Calculated properties

Ca4Ir in I41/amd; r2SCAN; shear modulus: 18.1 GPa; Young's modulus: 45.2 GPa; Poisson ratio: 0.25; density: 3.49 g/cm³; hydrostatic bulk modulus: 28.9 GPa; universal anisotropy index: 0.31
PtRu3Y2Si4 in No. 115; r2SCAN; shear modulus: 96.0 GPa; Young's modulus: 241 GPa; Poisson ratio: 0.26; density: 7.91 g/cm³; hydrostatic bulk modulus: 165 GPa; universal anisotropy index: 0.15